* triiron phosphide (Fe3P) (I-4): HSE06 V/N 12.6 Å³/atom